First-principles data

crystal & space group & functional & result \\
\hline
yttrium tin telluride (YSn3Te4) & Pm-3m, No. 221 & r²SCAN & formation energy from the elements -0.54 eV/atom \\
MgRhH & Pmma & r²SCAN & theoretical Eg 0.00 eV \\